Q: What does DFT-r2SCAN give for W18RhZn17N36 in C2/m?
A: The ΔH_f is -0.38 eV/atom.

Task: estimate the DFT-r2SCAN result for the (11-20) surface of Cu6GeWS8 in P63mc.
Answer: electron affinity χ from a semilocal functional 3.94 eV and semilocal IP 5.12 eV

Q: What does r²SCAN+rVV10 give for SnHgCuAgTe4 in I-4?
A: The net magnetization is 0.00 Bohr magnetons per atom.

Task: estimate the r²SCAN+rVV10 result for GaCdSbS in Pca2_1.
Answer: V/N 26.6 Å^3/atom

Task: estimate the DFT-HSE06 result for AlLaH6 in R-3m.
Answer: calculated direct band gap 4.04 eV, D_calc 3.72 g/cc and energy above the lowest-energy combination of other phases -44 meV atom⁻¹

Q: What does DFT-r2SCAN give for Hf2CuP in P21/m?
A: The B_0 is 166 GPa.

Q: What does DFT-r2SCAN give for AlNbIr2 in P4/mmm?
A: The crystal elongation from the Wulff construction is 1, the equilibrium morphology flatness is 1.07, the surface energy weighted by Wulff facet area fractions is 2.66 J/m², the ΔE_f (5 nm particle) is -0.569 eV/atom and the equilibrium morphology sphericity is 0.96.

Q: What does DFT-r2SCAN give for Sc2YO4 in Cmcm?
A: The specific surface energy of the easiest face in its most favourable termination is 1.18 J/m² and the WF of the most easily formed facet in its most stable termination is 2.65 eV.